Calculated properties

* beta-silicon nitride, Fe in an interstitial position, neutral, 2 unpaired electrons: PBEsol (remark: rough, as an atom is too loosely held to be harmonic) smallest eigenvalue of the on-site force-constant matrix of Fe 1.4 eV/Å², intermediate principal value of the onsite force-constant tensor Φ$_{ii}$ of the iron atom 1.4 eV/Å², on-site force constant of Fe along the stiffest direction 2.1 eV/Å²
* TiSi$_{2}$(001) (Strukturbericht C54, clean surface), Co atom (in C3CoO3; bonded to 3 C, and to 2 Si and Ti of the surface) of reacted Co(CO)3(NO) (split into C3CoO3 (on Si and Ti), N (on Si and Ti) and O (on Si and Ti)), coverage 0.64 per nm²: r2SCAN+rVV10 (remark: the thin slab distorts; the surface is metastable, as it has a lower form; other products may be lower) shortest Co–C bond 1.73 Å, largest bond length d(Co–C) 1.90 Å, length of the shortest bond from cobalt to surface silicon 2.22 Å, longest Co–Si bond length to the surface 2.30 Å, adsorbate–surface Co–Ti bond length 2.77 Å, height z (z = 0 at the top heavy atom of the adsorbate-free surface) 1.7 Å
* near-interface V_Si at Al$_{2}$O$_{3}$/4H-SiC(0001), 5.9 Å into the 4H-SiC from interface 1, the Si face, (0001), of 4H-SiC against Al2O3, at a site bonded to 4 C: r2SCAN (remark: one site in one model; shallow levels aren't counted; the defect moves or rebonds away from this site) stable charge state q at E$_{F}$ = E$_{V}$ (4H-SiC) 2 e, stable charge state for E$_{F}$ at the 4H-SiC conduction band minimum -3 e
* amorphous ternary oxide containing indium and zinc in a mole ratio of 2 to 1, H atom (neighbours Zn at 1.71 Å (which has 3 O), In at 1.88 Å (5 O); nearest O at 2.60 and 2.64 Å; H at 2.26 Å) at an O vacancy holding two H (charge 0; as two H on metals; the missing O was bonded to 2 In and 2 Zn; nearest metals Zn at 2.1 Å, In at 2.3 Å, In at 2.5 Å, In at 3.0 Å and Zn at 3.3 Å): r2SCAN (remark: such values missed their lab check, which had only other elements; a learned potential made the glass; includes a lasting rearrangement of the glass) ²H QCC (C_Q) 0.058 MHz, EFG tensor asymmetry 0.29
* α-cristobalite SiO$_{2}$(101) with a single-silanol density of 4.9 nm⁻², band of the Mo-N stretch of NH2 bonded to Mo (mixed with the motion of the slab's own bonds; one mode per cell) at the reacting site after the step O-MoOCl3* + NH3 → O-MoOCl2(NH2)* + HCl (earlier: MoOCl4 binds at O-H and loses Cl as HCl), 1.6 nm² cell: rev-vdW-DF2 (remark: not checked against measurements; the product may have lower forms; less sure, as it couples to atoms that were held) IR intensity per cell from the dynamic dipole normal to the surface 0.0 km/mol
* bare Ru(0001) slab, W atom (bonded to 4 N, and to Ru of the surface) of intact adsorbed W(NtBu)2(NMe2)2, coverage 0.63 per nm²: RPBE ΔSCF on r2SCAN+rVV10 geometries (remark: not checked against measurements; partly dissociated, with a bond stretched by over 18%; at best metastable, as a reacted form is lower; less sure for a transition metal in a compound) core-level W 4f7/2 binding-energy shift (relative to W bonded to 4 N in gaseous W(NtBu)2(NMe2)2, after adding the adsorbate-free surface's work function) -0.79 eV
* aqueous cleavage of the Si-O bond of Si(OH)-O at a corner of the cube Si8O12, whose other corners bear H (a cluster model of SiO2) by H3PO4, 3 further explicit waters, etchant at 1 mol/L, associative path: LC-ωPBE-D3(BJ)/SMD//B3LYP-D4 (remark: this method missed its lab check) ΔG(separated reactants → product complex) at 25 °C 23.6 kJ mol⁻¹
* hexagonal gallium nitride, Pt in an interstitial position, charge +3, spin 1/2, about C1 symmetry, nucleus: Ga with 4 N at 1.82 to 2.08 Å and 1 Pt at 2.40 Å, 2.4 Å from the atom with the most spin: DD-PBE0 on HSE06 geometries (remark: this charge is never the stable one; the isotropic part lacks core polarization) isotropic hyperfine parameter a(⁶⁹Ga) -29.7 MHz, ⁶⁹Ga anisotropic hyperfine parameter b (A∥ = a + 2b) 1.27 MHz
* amorphous phase of In-Ga-Zn-O with 1:2:1 cation stoichiometry, Ga atom (bonded to 4 O; 3.00 Å from the defect) at interstitial H (charge +1; as a hydroxyl; nearest metals Ga at 2.5 Å, Zn at 2.5 Å, Zn at 2.6 Å, In at 2.8 Å and Ga at 3.0 Å): r2SCAN (remark: such values missed their lab check; a learned potential made the glass) ⁷¹Ga quadrupolar coupling constant C_Q 13.4 MHz, EFG tensor asymmetry 0.83
* B1 magnesium oxide, complex of a B dopant on a Mg site and a N dopant on an O site, charge 0, Cs symmetry, local vibrational mode: the 4th highest of 4, shared by the defect's B and N: r2SCAN (remark: its lab check passed, but had no case like this) harmonic ¹⁴N → ¹⁵N isotope shift for the defect N atom -3.4 cm-1, change in harmonic wavenumber when the defect's boron-11 atom is replaced by boron-10 23.5 cm-1
* amorphous ternary oxide containing gallium and zinc in a mole ratio of 5 to 1, O atom (bonded to 2 Ga and 2 Zn at 1.88 to 2.30 Å), defect-free, quenched sample 5: r2SCAN with semicore states (remark: such values missed their lab check; a learned potential made the glass) C_Q (e²qQ/h) of ¹⁷O -3.18 MHz
* GaN with Si$_{3}$N$_{4}$ films on its polar faces, N atom (bonded to 4 Ga at 1.90 to 2.01 Å; 2.3 Å from the defect's centre; 6.0 Å into the GaN from the interface at the N face (000-1) of GaN) at interstitial H (charge -1; 4.6 Å into the GaN from the interface at the N face (000-1) of GaN) in a stack: HSE06 (remark: one small model of the interface) q$_{IAO}$(N) in the ground state -0.85 e
* BH$_{3}$ on Rh(211) with 1.7 hfac nm⁻² preadsorbed, 1.78 nm² cell, hfac: hexafluoroacetylacetonate: rev-vdW-DF2 (remark: the layer has a lower arrangement that the search missed; the search may have missed a lower arrangement of the layer) closest B(ads)–Rh(surf) contact 2.10 Å, closest H(ads)–Rh(surf) contact 1.82 Å, intramolecular B–H bond length of the adsorbed species 1.31 Å
* amorphous phase of In-Ga-Zn-O with 3:1:1 cation stoichiometry, 11 O atoms (those within 4 Å of the defect) at an O vacancy (charge 0; the missing O was bonded to 1 In and 2 Ga; nearest metals In at 1.5 Å, Ga at 1.6 Å, Ga at 2.4 Å, Zn at 2.7 Å and In at 3.4 Å): r2SCAN (remark: not checked against measurements; a learned potential made the glass) average defect-induced change in the initial-state O 1s binding energy of the same atoms 0.08 eV
* bare Mo(110), C atom (bonded to 3 H and C) of intact adsorbed Pt(MeCp)Me3, coverage 0.89 per nm²: PBEsol ΔSCF on r2SCAN+rVV10 geometries (remark: its lab check passed, but had no case like this; partly dissociated, with a bond stretched by over 18%) C 1s core-level binding energy relative to E$_{F}$ (calibrated against one experimental peak) 284.95 eV
* gas-phase dissociation Zr(SiH3)(NMe2)3⁻ → Zr(SiH3)(NMe2)2⁻ + NMe2: ωB97M-V//ωB97X-D3(BJ) (remark: not checked against measurements) D(0 K) 3.66 eV
* formation of SiH$_{3}$(NHCH$_{3}$) and Si(OH)$_{4}$ from Si(OH)$_{3}$(N(CH$_{3}$)(SiH$_{3}$)) and H$_{2}$O in aqueous solution, undissociated molecules at 1 mol/L in pure water, no explicit solvent: r2SCAN-D4/SMD//B3LYP-D4 (remark: checked against only a few measurements) ΔG$_{rxn}$ at 25 °C -48.2 kJ mol⁻¹
* gaseous AlF3(SMe2), name: (dimethyl sulfide)trifluoroaluminium: G0W0@ωB97X-D3(BJ)//ωB97X-D3(BJ) binding energy of the occupied level numbered 1 from the HOMO, degenerate sets counted once 11.4 eV
* bare cobalt (0001) substrate, band of the symmetric Co-Cl stretch of Cl bonded to three Co (mixed with the motion of the slab's own bonds; Mo-Cl stretch of Cl bonded to two Co and Mo; one mode per cell) at the reacting site after the step MoCl5 → MoCl4* + Cl*, 0.8 nm² cell: rev-vdW-DF2 (remark: the product may have lower forms) average bond length for the stretching mode 2.305 Å
* R3m InGaZnO$_{4}$ with 25% of the Zn atoms replaced by B (3.1×10²¹ cm⁻³), crystal with Ga and Zn in separate layers, periodic array of neutral dopants, at the undoped r2SCAN lattice, site symmetry m, no spin-orbit coupling: TASK on r2SCAN geometries (remark: not checked against measurements; the host is distorted throughout the cell; another form is close in energy, and other methods may prefer it) E$_{F}$ − E$_{C}$ 1.831 eV
* interstitial O near the interface of orthorhombic Hf0.5Zr0.5O2(100) on amorphous SiO2, 0.4 Å into the orthorhombic Hf0.5Zr0.5O2 from interface 1, bonded to 1 Hf + 2 O at charge +2, bonded to 1 Hf + 1 Si + 1 Zr at charge -2: HSE06 (remark: one site in one model; a metastable level; the defect moves or rebonds away from this site; this method missed its lab check; includes rebonding) ΔQ = (Σ m$_{i}$ ΔR_i²)^½ between charge states 0 and -1 7.9 amu^½ Å
* zinc blende gallium phosphide, Pd dopant on a Ga site, net spin 1 μB at charge -2 and 0 μB at charge -3: HISS (remark: such values missed their lab check) Franck–Condon relaxation energy in charge state -2 after a vertical transition from charge state -3 0.19 eV, Huang–Rhys factor for lattice relaxation after the charge-state change -3 → -2, evaluated in charge state -2 9.7, effective phonon energy ħΩ in charge state -2, along the -2/-3 configuration coordinate 18 meV, Franck–Condon relaxation energy in charge state -3 after a vertical transition from charge state -2 0.18 eV, Huang–Rhys factor for lattice relaxation after the charge-state change -2 → -3, evaluated in charge state -3 9.2, effective phonon energy ħΩ in charge state -3, along the -2/-3 configuration coordinate 18 meV
* Au (Fm-3m), Ag migration by the vacancy mechanism, on Au's site, paired with a vacancy of Au: optB86b-vdW on r2SCAN geometries (remark: not checked against measurements) migration energy for three-dimensional diffusion 0.60 eV, highest saddle-point energy for solute jumps, relative to the most stable solute–vacancy pair 0.60 eV, vacancy–solute binding energy, positive for attraction -0.01 eV
* a free-standing (001) film of 6 cation layers cut from monoclinic (P21/c) ZrO2, 2×1 cell, bare, doped with 2 La for Zr and 1 O vacancy per 54 Å² cell, dopants in the middle layers: PBEsol on r2SCAN+rVV10 geometries (remark: not checked against measurements; the doped film is only metastable) solution energy E$_{sol}$ of La from hexagonal La$_{2}$O$_{3}$, with release of monoclinic ZrO$_{2}$ 0.352 eV per La, absolute change in vacuum-level offset upon doping 0.33 eV
* Si(100) 2×1 with each dimer OH-capped on one atom and H-capped on the other, the OH-capped atoms all on the same side of the row, etch step (*Si)2(*SiH)Si(OH) + HF(g) + HF(g) → (*Si)2SiF(OH) + *SiH2 + HF(g) (HF breaking the Si-Si dimer bond, with a second HF as the proton's relay), 1.18 nm² cell: transition-state theory on r2SCAN+rVV10 (remark: this method missed its lab check on barriers; a higher saddle may lie on the way; the surface is metastable, as it has a lower form) base-10 logarithm of the forward rate constant in s⁻¹ at 25 °C, with the adsorbed state as the initial state -16.5, base-10 logarithm of the forward rate constant in s⁻¹ at 250 °C, with the adsorbed state as the initial state -3.5, base-10 logarithm of the forward rate constant in s⁻¹ at 600 °C, with the adsorbed state as the initial state 3.4
* HfSiO$_{4}$ (hafnium silicate) (I4$_{1}$/amd), complex of Si on the Hf site and an Y dopant on a Hf site, charge -1, atom: Y with 8 O at 2.17 to 2.49 Å, part of the defect: HSE06 ΔSCF on r2SCAN geometries (remark: such values missed their lab check, which had only other elements) Y 3d BE shift referenced to the yttrium-on-hafnium defect with charge -1 0.14 eV
* Ni$_{2}$Si (dinickel silicide) (Pnma), Na diffusing by the vacancy mechanism, on Ni's site, paired with a vacancy of Ni, axes b < a < c: r2SCAN (remark: not checked against measurements; activation energies built on it missed their lab check) migration energy along [100] 1.55 eV, upper bound on E$_{m}$ for in-plane migration in (001) 1.78 eV, upper bound on the migration barrier for three-dimensional diffusion 1.94 eV, highest saddle-point energy for solute jumps, relative to the most stable solute–vacancy pair 1.16 eV
* parallel BN bilayer along the Ab Bc → Ab Ca sliding path, at +1% biaxial strain, sites lettered from the bottom, anions in capitals: optB86b-vdW (remark: not checked against measurements) interlayer shear strength 282 MPa
* glassy Na$_{2}$Si$_{2}$O$_{5}$, one N2 molecule: r2SCAN+rVV10 (remark: not checked against measurements; a learned potential made the glass; in some cells a lower path may be missing, or what the saddle joins is unconfirmed, or the barrier is only a lower bound for its path, or one of the path's saddles is unconfirmed, so the barrier may be too low) median E$_{a}$ for permeation (highest transition state on the easiest route through the glass vs. the free gas, n = 5 cells) 1.39 eV, permeation barrier height ΔE‡ + ΔZPE (highest point of the easiest path through the glass minus the free gas, median of 5 cells) 1.45 eV, energy barrier for diffusion along the easiest path through the glass (highest point minus lowest-energy site, median of 5 supercells) 1.46 eV, ZPVE-corrected diffusion energy barrier (top of the easiest percolation path through the glass, lowest-energy site taken as zero, median over 5 cells) 1.47 eV
* first transition state in the aqueous cleavage of the Si-N bond of Si(OH)3-NHSi(OH)3 (a cluster model of silicon nitride) by two HF, 3 further explicit waters, etchant at 1 mol/L, its parts already together, associative path; at this point: Si-F forms and 2 H transfers: ωB97M-V/SMD//B3LYP-D4 bond order (Wiberg) of the Si–N linkage to the departing fragment 0.50, IAO charge on the central Si atom 1.90 e, IAO-derived partial atomic charge on the N being displaced -0.97 e, Wiberg bond index of the forming Si–F bond 0.18
* alpha-alumina, Pt dopant on an Al site, net spin 2 μB at charge -1 and 1 μB at charge -2: HISS (remark: one charge is never the lowest (negative U); from an extrapolated curve; such barriers missed their lab check, and real ones can be far lower) classical thermal barrier for electron capture from the 1D configuration-coordinate model, starting charge state -1 0.12 eV
* 0°-aligned H-WTe$_{2}$ homobilayer with the top layer's anions over the bottom layer's cations (AbA BcB), sites lettered from the bottom, anions in capitals: rev-vdW-DF2 (remark: not checked against measurements) VBM relative to the vacuum level above -4.908 eV, CBM vs. vacuum (top surface) -3.836 eV